rhombohedral Ag2NiO2 (space group R-3m), O-site N, x_N = 12.5%
functional: r²SCAN
remark: doubtful
net spin magnetization integrated over the cell: 2.128 μB

MgCu2Se2, (11-20) film, about 8 Å thick (on the ordered crystal's own axes), with Te for the outermost Se
functional: LDA
theoretical minimum vertical band gap: 0.501 eV